Calculated properties

1. ScInAlN3 (space group Imm2): PBE lowest optical phonon at the zone centre (negative if imaginary) -155.0 cm⁻¹